Simulation summary

Ru₂Ni (C2/c) / DFT-r2SCAN / DOS near EF (about ±0.2 eV) 1.003 states/eV per atom / product of resistivity and electron mean free path, averaged over directions 9.764 10⁻¹⁶ Ω m²
TaMoAs₂ (Imm2), under biaxial strain of +2% in the (100) plane, other dimensions fixed / DFT-r2SCAN / DOS near EF (about ±0.2 eV) 0.357 states/eV per atom / ⟨vF⟩ 4.612 10⁵ m/s / free-carrier plasma energy averaged over all directions 3.498 eV / product of resistivity and electron mean free path, averaged over directions 19.90 10⁻¹⁶ Ω m² / elastic strain energy 17.02 meV/atom / average in-plane stress (σxx + σyy)/2 (tensile > 0) 7.777 GPa
LaNiCuGa (R3m), -1.5% uniaxial strain along [1-100] / DFT (LDA) / DOS near EF (about ±0.2 eV) 0.697 states/eV per atom / ⟨vF⟩ 4.093 10⁵ m/s
Nb₄N₅ (I4/m), -0.75% [100] uniaxial strain / HSEsol / DOS near EF (about ±0.2 eV) 0.146 states/eV per atom / elastic strain energy 1.057 meV/atom / uniaxial stress (tension positive) -4.192 GPa
MgY₂Cu (P4mm), in the MgY₂Ag lattice / AM05 / DOS near EF (about ±0.2 eV) 1.268 states/eV per atom / ⟨vF⟩ 2.695 10⁵ m/s / maximum local spin moment 0.012 μ_B
Sc₂GaC (R3m), in the Ti₂GaC lattice / rMS-RPBEl / DOS near EF (about ±0.2 eV) 0.571 states/eV per atom / ⟨vF⟩ 3.481 10⁵ m/s
Ag₂Al₅ (C2/m), in the Co₂Al₅ lattice / DFT-HSE06 / DOS near EF (about ±0.2 eV) 0.256 states/eV per atom
InSb (I4/m) / DFT (LDA) / DOS near EF (about ±0.2 eV) 0.494 states/eV per atom
Fe3CoMn2 (P4/mmm) / DFT-HSE06 (remark: doubtful: the cell isn't fully relaxed) / DOS near EF (about ±0.2 eV) 0.452 states/eV per atom / spin polarization ratio near the Fermi energy -47.49 % / maximum local spin moment 3.982 μ_B
FeNiCu₂ (I-4m2) / MS-B86bl / DOS near EF (about ±0.2 eV) 0.707 states/eV per atom / ⟨vF⟩ 3.066 10⁵ m/s / spin polarization ratio near the Fermi energy -57.16 % / maximum local spin moment 3.031 μ_B
Mn₂CSb (P6₃/mmc), in the Nb₂CSb lattice / DFT-r2SCAN / DOS near EF (about ±0.2 eV) 0.745 states/eV per atom / spin polarization ratio near the Fermi energy -10.85 % / maximum local spin moment 3.586 μ_B
ordered TiCuIn₀.₅Ga₀.₅ (P-6m2), in the Ti₂Pd₂InGa lattice / DFT-r2SCAN / DOS near EF (about ±0.2 eV) 0.814 states/eV per atom / free-carrier plasma energy averaged over all directions 3.940 eV / basal-plane Drude plasma energy ħω_p 2.316 eV / unscreened plasma frequency along c 5.987 eV / product of resistivity and electron mean free path, averaged over directions 11.44 10⁻¹⁶ Ω m² / resistivity–mean free path product in the basal plane 29.74 10⁻¹⁶ Ω m²
CoNi₂ (I4/mmm), under biaxial strain of +1% in the (001) plane, other dimensions fixed / DFT-r2SCAN / DOS near EF (about ±0.2 eV) 0.846 states/eV per atom / ⟨vF⟩ 3.826 10⁵ m/s / spin polarization ratio near the Fermi energy -63.46 % / maximum local spin moment 1.992 μ_B / elastic strain energy 3.319 meV/atom / average in-plane stress (σxx + σyy)/2 (tensile > 0) 4.728 GPa
Ba₂NiGe (R3m) / optB86b-vdW / DOS near EF (about ±0.2 eV) 0.843 states/eV per atom / ⟨vF⟩ 2.632 10⁵ m/s
NiCu2Zn (P4/mmm) / DFT (LDA) / DOS near EF (about ±0.2 eV) 0.277 states/eV per atom / ⟨vF⟩ 6.612 10⁵ m/s
Pt₂B (P6₃/mmc) / DFT-r2SCAN / DOS near EF (about ±0.2 eV) 0.541 states/eV per atom
ZrNiSn (P6₃mc) / LAK / DOS near EF (about ±0.2 eV) 0.223 states/eV per atom
Ca2CuZn6 (P-3m1) / DFT-r2SCAN (remark: doubtful) / DOS near EF (about ±0.2 eV) 0.386 states/eV per atom
HfTiTa4 (F-43m) / DFT (LDA) / DOS near EF (about ±0.2 eV) 2.295 states/eV per atom
WZrS₂Se₂ (P3m1), (0001)-plane biaxial strain: +1.6% / rVV10 / DOS near EF (about ±0.2 eV) 0.350 states/eV per atom / elastic strain energy 6.656 meV/atom / average in-plane stress (σxx + σyy)/2 (tensile > 0) 2.927 GPa
NbCo₂ (Immm) / AM05 / DOS near EF (about ±0.2 eV) 1.370 states/eV per atom / ⟨vF⟩ 2.396 10⁵ m/s / spin polarization ratio near the Fermi energy -40.24 % / maximum local spin moment 0.803 μ_B
TaSi4C4Sn (P3m1) / DFT-r2SCAN / DOS near EF (about ±0.2 eV) 0.356 states/eV per atom
MoPt (Pmma) / PBEsol+SOC / DOS near EF (about ±0.2 eV) 0.773 states/eV per atom / ⟨vF⟩ 3.457 10⁵ m/s
V₆AlSn (Pm-3) / DFT-HSE06 / DOS near EF (about ±0.2 eV) 1.232 states/eV per atom